First-principles data

When ZnB4Se3 in P-43m (temperature: 300, grain: 20) is calculated with r²SCAN, the c-axis κ_lat at 300 K from first-principles Boltzmann transport (r²SCAN) is 27.96 W m-1 K-1.

When PtSeS in P3m1 (temperature: 600, bands: hse06, doping: 20) is calculated with Boltzmann transport at a constant relaxation time (r²SCAN's bands fitted to HSE06's, with spin-orbit coupling), the thermopower at 600 K for electron doping of 10²⁰ cm⁻³ within the constant scattering time approximation is -280 μV/K, the n-type conductivity mass at 600 K and a doping level of 10²⁰ cm⁻³ is 0.40 m_0, the Nv*K* for electrons (n = 10²⁰ cm⁻³, T = 600 K) is 11.2, the (S²σ)_max for electron doping (CRTA, τ = 10 fs, T = 600 K) is 118.7 μW/(cm K²), the peak thermoelectric power factor (PF) for electrons along the most favorable axis at 600 K with a constant relaxation time of 10 fs is 121.0 μW/(cm K²) and the peak σS² along the most favorable axis relative to σS² along the least favorable axis at equal n-type doping (600 K) is 1.1.

When In4BiTe2 in I41/amd is calculated with r²SCAN+rVV10, for the best-conducting or the mean polarisation (remark: above a zero of ε1 at 1.43 eV that is too damped to count), the first plasmon energy Ep (best-conducting or mean polarisation) is 13.11 eV.

We ran r²SCAN+rVV10 on a ZnBe3Te4(110) slab in P-43m and found that its γ_surf is 0.53 J/m2.

When a CaCoO3(121) slab in Pnma is calculated with r²SCAN, the work function Φ is 5.87 eV.

We ran r²SCAN on CsRbCd2Al2Te6 in C2/c and found that its atomic volume is 38.1 Å³ per atom.

When CdGaSbS in Pmn21 (temperature: 300) is calculated with Boltzmann equation in r²SCAN, the κl,avg (300 K, phonon BTE, r2SCAN) is 8.59 W m-1 K-1, the lattice thermal conductivity along the least conductive direction at 300 K (BTE, r2SCAN) is 7.08 W m-1 K-1, the ratio of maximum to minimum directional lattice thermal conductivity at 300 K from the Boltzmann transport equation with the r2SCAN functional is 1.40, the r2SCAN BTE mode-averaged phonon linewidth normalized by frequency at 300 K is 1.18 % and the relative coherence contribution to the lattice thermal conductivity at 300 K (BTE, r2SCAN) is 0.53 %.

When HfBr2 in P63/mmc (temperature: 300) is calculated with Boltzmann equation in r²SCAN+rVV10, the κl,avg (300 K, phonon BTE, r2SCAN) is 18.18 W m-1 K-1, the lattice thermal conductivity along the least conductive direction at 300 K (BTE, r2SCAN) is 1.30 W m-1 K-1, the ratio of maximum to minimum directional lattice thermal conductivity at 300 K from the Boltzmann transport equation with the r2SCAN functional is 20.44, the r2SCAN BTE mode-averaged phonon linewidth normalized by frequency at 300 K is 0.43 % and the relative coherence contribution to the lattice thermal conductivity at 300 K (BTE, r2SCAN) is 0.14 %.

When AlSi4C4N in Pmn21 (non-spin-polarized) is calculated with r²SCAN+rVV10, the atomic volume is 10.3 Å³ per atom.

We ran r²SCAN+U on Ba2Sr2HgMn2O9 in P321 and found that its shear modulus μ is 49 GPa and its Young's modulus E is 126 GPa.

We ran r²SCAN on PrCuAl in P-62m and found that its bulk elastic modulus is 72 GPa.

We ran r²SCAN+rVV10 on ZnAs2 in P21/c and found that its magnetization M is 0.00 μB/atom.